[r2SCAN+rVV10] Na2Pb3HfSe6 (C2/m): EFG tensor eigenvalue Vzz for Na = -0.22 ×10²¹ V/m², asymmetry parameter η of the Na EFG tensor = 0.98, size of the Na NMR quadrupolar coupling CQ = 0.564 MHz, highest pure quadrupole resonance frequency of sodium = 0.324 MHz, EFG tensor eigenvalue Vzz for Hf = 9.55 ×10²¹ V/m², asymmetry parameter η of the Hf EFG tensor = 0.02
[r2SCAN] layered perovskite K2SrTa2O7: number of electrons in occupied 3p states per K atom = 6.0, centre of gravity of the occupied K 3p states with respect to the top of the valence band = -11.86 eV, number of electrons in occupied 5d states per Ta atom = 2.4, centre of gravity of the occupied Ta 5d states with respect to the top of the valence band = -3.64 eV, number of electrons in occupied 2p states per O atom = 5.0, centre of gravity of the occupied O 2p states with respect to the top of the valence band = -2.18 eV